With SCAN+rVV10, we obtain for rhombohedral SbScSnTe4 (space group R3m, no. 160) (-1% [0001] uniaxial strain) a cell volume per atom of 31 Å³ per atom.
With PET-OMat-S+D3(BJ) (machine-learned potential), we obtain for tetragonal As2Mg (space group I4_122, no. 98) a B_0 of 40 GPa.
With r²SCAN, we obtain for Na3Ba2CaP2As (space group Amm2) a m_h* (harmonic average over directions) of 0.412 mₑ.
Calculations on Nb4TaC2N3 (space group P-6m2) with MACE-MPA-0 (machine-learned potential) yield a second-order elastic constant C44 of 82.66 GPa, a ν_VRH of 0.339, a polycrystalline longitudinal elastic wave velocity v_l of 7.449 km/s, a transverse wave speed c_T in a polycrystalline solid of 3.675 km/s and a Debye temperature Θ_D from the average sound velocity of 548.3 K.